DFT results

Formula	Symmetry	Method	Rigidity modulus [GPa]	Young's modulus [GPa]
α-SrGeO3	-	r2SCAN	38	97
Rb2BaBr4	I-42d, No. 122	r²SCAN+rVV10	11	29
Zr3Ir	I-42m, No. 121	r2SCAN	28	78
Ga2SnTe	I-42d, No. 122	r2SCAN	26	66